With r2SCAN+D3(BJ), we obtain for Ga1 In1 Se2 (#160) an incompressibility of 32 GPa.